transition-state theory with Eckart tunneling on r2SCAN-D4//ωB97X-D3(BJ) gives the gas-phase protolysis W(CH3O)F5 + CH3OH → W(CH3O)2F4 + HF (remark: the same calculation in ωB97M-V missed its lab check on rates) a log10(k∞/cm³ molecule⁻¹ s⁻¹) at 100 °C of -21.7, a log10(k∞/cm³ molecule⁻¹ s⁻¹) at 200 °C of -20.4, a log10(k∞/cm³ molecule⁻¹ s⁻¹) at 300 °C of -19.5 and a log10(k∞/cm³ molecule⁻¹ s⁻¹) at 400 °C of -18.8.
HSE06 on r2SCAN geometries gives a Ga atom (bonded to 4 O; 3.88 Å from the defect) at an O vacancy (charge +2; the missing O was bonded to 3 Ga; nearest metals Ga at 2.0 Å, Ga at 2.1 Å, Ga at 2.7 Å, Ga at 2.7 Å and Zn at 3.2 Å) in gallium zinc oxide (amorphous, 5 Ga per 1 Zn) (remark: such values missed their lab check; a learned potential made the glass) a ⁷¹Ga quadrupole coupling constant (C_Q) of 18.0 MHz.
r2SCAN meta-GGA predicts that an O atom (bonded to 2 In and 1 Ga at 1.83 to 2.07 Å) in InGaZnO₄ quenched into the amorphous state at 3 K ps⁻¹ (defect-free quenched configuration #6) (remark: such values missed their lab check; a learned potential made the glass) has a NQCC C_Q for ¹⁷O of 5.45 MHz and an asymmetry ηQ of the quadrupole coupling tensor of 0.28.
B3LYP-D4/C-PCM gives the second transition state in the aqueous cleavage of the Ga-O bond of GaCl2(H2O)-OGa(OH)2(H2O) (a cluster model of Ga2O3) by H3PO4 (3 further explicit waters, etchant at 1 mol/L, a path on which the metal first binds the new group; at this point: Ga-O breaks) a Ga(central)–O(leaving) bond length of 2.543 angstrom and a magnitude of the unstable-mode frequency of 102 1/cm.
r2SCAN molecular dynamics gives one impact of a neutral 25 eV Xe atom on amorphous SiO₂ with 1.4 free OH groups per nm² (incidence along the surface normal, impact parameter 0.34 Å with respect to O at 0.6 Å depth and 1.46 Å with respect to Si at 1.2 Å depth, surface temperature 0 K, depth counted downward from the top host atom) (remark: one trajectory, not a mean; a learned potential made the glass) a depth coordinate of the projectile at time 64.3 fs of 0.13 angstrom, a depth coordinate of the projectile at time 85.3 fs of 0.71 angstrom, a depth coordinate of the projectile at time 176.8 fs of 2.22 angstrom, a depth coordinate of the projectile at time 295.3 fs of 3.31 angstrom, a depth coordinate of the projectile at time 416.8 fs of 3.11 angstrom and a depth coordinate of the projectile at time 578.8 fs of 2.10 angstrom.
rev-vdW-DF2 predicts that an ordered monolayer of the thiol C7H8S (R-SH → RS* + ½ H2, R = benzyl) on bare (110)-oriented molybdenum surface (remark: not checked against measurements; a small difference, which magnifies errors) has an energy change per molecule added on taking the packing density from 3.58 to 4.09 per nm² (negative if energy is released) of -2.5 eV and an energy change per molecule added on taking the packing density from 4.09 to 4.77 per nm² (negative if energy is released) of -2.0 eV.
HSE06 hybrid DFT predicts that the S_O-Cu_Zn associate in B4 zinc oxide (charge 0, spin 1/2, about Cs symmetry, nucleus: Cu with 3 O at 1.91 to 2.12 Å and 1 S at 2.22 Å, part of the defect and with the most spin) (remark: not checked against measurements) has a nuclear quadrupole coupling constant e²qQ/h of ⁶³Cu of 119 MHz and an asymmetry of the EFG tensor of 0.00.
r2SCAN+rVV10 predicts that antipolar orthorhombic (Pbca) ZrO2 with Sr on 3.12% of the cation sites, compensating vacancies on 1.56% of the O sites and uncompensated vacancies on 3.12% of the O sites (stress-free, one quasi-random Zr31SrO61 cell) (remark: not checked against measurements) has a min(apc, bpc, cpc) of 5.033 angstrom, an intermediate pseudocubic lattice parameter of 5.095 angstrom and a longest pseudocubic lattice parameter of 5.262 angstrom.
PBEsol on r2SCAN geometries gives one impact of a neutral 50 eV Ar atom on clean (1̄11) surface of monoclinic HfO₂ (incident at 75° from the normal, on a line that passes 0.52 Å from O at the top and 1.84 Å from Hf 0.9 Å below the top, slab at 0 K, at the moment of the greatest force on the projectile) (remark: not checked against measurements; one trajectory, not a mean) a potential energy referenced to the undisturbed surface and a distant projectile of 13.37 eV.
DFT (PBEsol) predicts that an isolated Al adatom on strained Ru(0001) (in-plane εxx = εyy = −1.5%) (remark: not checked against measurements) has a surface migration energy by the hopping mechanism, easiest direction of 0.154 eV.
transition-state theory on r2SCAN+rVV10 predicts that an adsorbed Bi monomer at a type-B step (triangular microfacet) on Cu(111) (remark: this method missed its lab check on barriers) has an edge-diffusion jump rate per path along the base of the step at 25 °C of 4.9e+06 s⁻¹, an edge-diffusion jump rate per path along the base of the step at 100 °C of 5.9e+07 s⁻¹, an edge-diffusion jump rate per path along the base of the step at 250 °C of 1e+09 s⁻¹ and an edge-diffusion jump rate per path along the base of the step at 400 °C of 4.8e+09 s⁻¹.
PBEsol on r2SCAN geometries gives oxygen substituting for carbon at a double Shockley-type stacking fault on (0001), (6,2) in Zhdanov notation, in hexagonal silicon carbide (space group P6₃mc) (4H polytype, Zhdanov notation read towards the Si face, charge state 0) (remark: not checked against measurements; a lower structure may be missing) an E_seg at the site nearest the fault plane, negative for binding of -0.705 eV.
harmonic transition-state theory on rev-vdW-DF2 predicts that SiH₃Cl* dissociation into SiH₂Cl* and H* on Si-terminated Mo₃Si(110) with 8.9 preadsorbed Cl atoms per nm² (surface cell area 1.35 nm²) (remark: this method missed its lab check on clean surfaces' barriers; the saddle has no imaginary mode on a rigid slab; the layer rearranges into a higher form than its reference, and a lower one may exist; DFT didn't follow the whole path) has a log₁₀ of the forward rate constant kf (s⁻¹) at 200 °C of -1.3, a log₁₀ of the forward rate constant kf (s⁻¹) at 300 °C of 0.7, a log₁₀ of the forward rate constant kf (s⁻¹) at 400 °C of 2.1, a log10 of the reverse rate constant in s⁻¹ at 300 °C, per site at unit coverages of 8.9 and a log10 of the reactive sticking probability at 300 °C, assuming no blocking by the layer of -12.3.
HSE06 hybrid DFT gives substitutional La at the Ta site in an amorphous SiO₂ stack between TaN(001) electrodes with 4.0 extra O/nm² (outermost electrode layer at interface 1, site coordinated by 5 N + 1 O, 8.0×10¹³ cm⁻²) (remark: one site in one model; includes another atom's leaving its site; only its sign was checked against measurements) an electron barrier shift (positive for an increase in effective work function) of -0.08 eV.
DD-RSH-CAM predicts that the point defect Pd_Zr in rhombohedral ordered PbZr₀.₅Ti₀.₅O₃ (space group R3m) (remark: less sure for a partly filled d or f shell) has an ε(-2/0) − Ev of 1.44 eV, an Ec − ε(-2/0) of 2.97 eV, an ε(-3/-2) − Ev of 2.54 eV, an Ec − ε(-3/-2) of 1.88 eV, an ε(-4/-3) − Ev of 2.92 eV and an Ec − ε(-4/-3) of 1.50 eV.
r2SCAN+rVV10 gives (0001)-oriented wurtzite Al₀.₆₇Sc₀.₃₃N between shorted (111)-oriented platinum electrodes (8 cation planes thick, ordered alloy with zigzag chains of the rarer cation, fcc Pt strained to fit the film, abrupt single-domain model, with Sc in place of all the outermost cations at its top interface, polarized away from the top interface, at the interface that the polarization points toward) (remark: not checked against measurements) a surface density of contacts between the film's Al and the electrode's Pt of 10.9 per nm², a length of the shortest contact between aluminum in the film and platinum in the electrode of 2.52 angstrom, a mean separation of film Al and electrode Pt atoms in contact across the interface of 2.69 angstrom, a surface density of contacts between the film's Sc and the electrode's Pt of 14.5 per nm², a length of the shortest contact between scandium in the film and platinum in the electrode of 2.70 angstrom and a mean separation of film Sc and electrode Pt atoms in contact across the interface of 3.15 angstrom.
optB86b-vdW on r2SCAN geometries gives vacancy-mediated migration of bismuth in cubic tantalum (space group Im3̄m) (replacing tantalum, with a tantalum-site vacancy as its partner) (remark: the same calculation in r2SCAN missed its lab check on differences between solutes) an Ea for diffusion, equilibrium cv of 3.61 eV and a diffusion activation energy at constant vacancy concentration of 0.43 eV.
r2SCAN with a full core hole gives an O atom (neighbours Zn at 1.93 Å (which has 4 O), Ga at 2.00 Å (5 O), Zn at 2.01 Å (4 O), Zn at 2.04 Å (5 O)) in gallium zinc oxide (amorphous, 1 Ga per 2 Zn) (defect-free quenched configuration #5, spectral broadening 1 eV, measured ZnO peak used as the energy calibration standard) (remark: not checked against measurements; a learned potential made the glass) an O K-edge absorption intensity at the top of peak 1 of 3 (as a cross section) of 0.85 Mb, a X-ray absorption cross-section σ at the 2nd of 3 O K-edge peaks of 0.78 Mb and an absolute height of the 3rd of 3 oxygen K-edge absorption peaks of 0.73 Mb.
r2SCAN meta-GGA gives a Ga atom (bonded to 5 O; to 4 O without the defect; 2.35 Å from the defect) at an O vacancy (charge +2; the missing O was bonded to 3 Ga; nearest metals Ga at 1.6 Å, Ga at 2.4 Å, Ga at 3.1 Å, In at 3.3 Å and Ga at 3.6 Å) in indium gallium oxide (amorphous, 1 In per 5 Ga) (remark: not checked against measurements; a learned potential made the glass; includes a lasting rearrangement of the glass; without the cell's charged background, about 0.2 eV higher per unit of positive charge; with the core hole its sign may differ) a Ga 1s binding energy shift in the initial-state approximation, relative to the Ga mean in the pristine film of 0.40 eV and an initial-state Ga 1s core-level shift (CLS) from the same atom's binding energy in the pristine structure of 0.26 eV.
r2SCAN on HSE06 geometries gives Li on Al's site in wurtzite AlN (space group P63mc) (charge -1, spin 1/2, about C3v symmetry, nucleus: Al with 4 N at 1.89 to 1.91 Å, 2.83 Å from the atom with the most spin) a ²⁷Al CQ of 2.17 MHz and a spin-up minus spin-down electron count in the atom's Voronoi cell of -0.003 electrons.
RPBE predicts that Pd_4 supported on the 0.5 ML (2×1) phase of O chemisorbed in the threefold hollows of W(110) (most stable structure located, not reacted with the substrate) (remark: the same calculation in r2SCAN+rVV10 missed its lab check; a larger cell may hold a lower, longer shape; rests on an intact structure that is metastable against reacting with the surface; this method wrongly makes the bulk metal magnetic) has a ΔE per atom relative to bulk metal of 0.38 eV.
r2SCAN with a full core hole gives an O atom (of a hydroxyl; neighbours In at 2.25 Å (which has 6 O), In at 2.29 Å (6 O), In at 2.30 Å (6 O); H at 0.983 Å; 0.98 Å from the defect) at interstitial H (charge +1; as a hydroxyl; nearest metals Zn at 2.4 Å, In at 2.5 Å, In at 2.6 Å, In at 2.7 Å and Zn at 2.8 Å) in amorphous In-Zn oxide (In:Zn = 2:1) (remark: such values missed their lab check; a learned potential made the glass) a shift in the O K-edge absorption threshold with respect to the same atom without the defect of 2.16 eV and a shift of the intensity-weighted mean energy of the O K-edge absorption vs. the same atom with the defect absent of 0.83 eV.
DD-r2SCAN gives the Hᵢ-B_C associate in cubic diamond (carbon) (total magnetic moment 0 μB for q = 0 and 1 μB for q = -1) (remark: the pair isn't bound at some charges) an ε(-1/0) − Ev of 4.20 eV and an Ec − ε(-1/0) of 1.39 eV.
HSE06 hybrid DFT gives an O vacancy near the nitrided SiO₂/Si(001) interface (within a-SiO₂, 2.7 Å beyond interface 1, first shell of 2 Si) (remark: one site in one model) a net spin polarization N↑ − N↓ in charge state 0 of 0.00 μ_B and a shortest Si–Si internuclear distance across the vacancy with defect charge q = 0 of 2.35 angstrom.
transition-state theory on HSE06//r2SCAN+rVV10 with r2SCAN+rVV10's prefactor predicts that one In atom adsorbed on Si(111) with each topmost Si atom capped by a single F (remark: the same calculation in r2SCAN+rVV10 missed its lab check on barriers; the program warned about an electronic state; an idealized termination) has a single-path hopping rate in the most favorable direction at 25 °C of 3.9e+10 s⁻¹.
HSE06 hybrid DFT predicts that interstitial potassium diffusion in cubic boron nitride (space group F4̄3m) (path: the lowest for long-range travel, charge +1) (remark: a rival form or path lies close; not checked against measurements) has a ΔVm (> 0 if the migration barrier rises under compression) of 2.2 Å³, a strain derivative of the migration barrier for biaxial strain in the (001) plane (tensile positive), minimum over orientations of -123 meV/%, a maximum ∂Em/∂ε_biax over orientations, (001) plane, tensile strain positive of -14 meV/%, a lower limit over orientations of the slope of hopping barrier versus tensile strain, uniaxial loading along [110] of -254 meV/% and a max. dE_m/dε over orientations (uniaxial stress ∥ [110], tensile ε > 0) of 181 meV/%.
HSE06 hybrid DFT predicts that V_O–2H complex near the interface of a-HfO₂ on a-SiO₂ (0.8 Å deep in a-SiO₂, measured from interface 1) (remark: one site in one model; not checked against measurements) has a dissociation energy into 2 separate interstitial H atoms 4.0 Å into amorphous SiO₂ (positive if bound), Fermi level at midgap in amorphous HfO₂ of 1.12 eV and a binding energy, positive = bound, referenced to 2 separate H interstitial atoms 4.0 Å into the amorphous SiO₂, at EF = EC(a-HfO₂) of -1.42 eV.
r2SCAN+rVV10 predicts that the point defect Li_Al in cubic ordered AlSb₀.₇₅As₀.₂₅ (space group P4̄3m) (alloy with an ordered atomic arrangement) has a Bader charge of the Li atom in charge state 0 of 0.86 e, a Bader charge of the Li atom in charge state -1 of 0.85 e and a Bader charge of the Li atom in charge state -2 of 0.84 e.
r2SCAN+rVV10 gives the etch step *In + *OH + HF(g) + HF(g) → *In-F + HF(g) + H2O(g) (HF turning OH into H2O, with a second HF as the proton's relay) on bixbyite In₂O₃(111) hydroxylated with 3.4 bridging OH nm⁻² (1.78 nm² surface cell) (remark: not checked against measurements; includes a rearrangement after desorption) an E_des (both gaseous products together) of 2.03 eV.
DD-PBE0 on r2SCAN geometries gives an extra Ru atom in amorphous WO3 (mean over cells' lowest sites) (remark: not checked against measurements; a learned potential made the glass; this method may prefer other sites) an ε(+2/+3) − Ev of 3.44 eV.
r2SCAN meta-GGA gives interstitial zinc diffusion in hexagonal titanium diboride (space group P6/mmm) a zinc Bader net charge in the minimum-energy state of -0.34 e, a μ(Zn) in the lowest-energy state of 0 μ_B, a relaxation volume in the lowest-energy state of 19.1 Å³, a nearest zinc-boron separation in the lowest-energy state of 1.92 angstrom and a nearest zinc-titanium separation in the lowest-energy state of 2.43 angstrom.
TASK on r2SCAN+rVV10 geometries predicts that a short-circuited Ta(001)/Hf₀.₅Zr₀.₅O₂(001)/Ta(001) capacitor with the film in the ferroelectric Pca2_1 phase (MFM stack with abrupt interfaces, single-domain ordered-alloy FE of 8 cation layers, BCC tantalum strained to the FE lattice, P counted from nonpolar cubic fluorite) (remark: not checked against measurements) has an out-of-plane electric field in the film (negative when opposite to the polarization) of -2.0 MV/cm.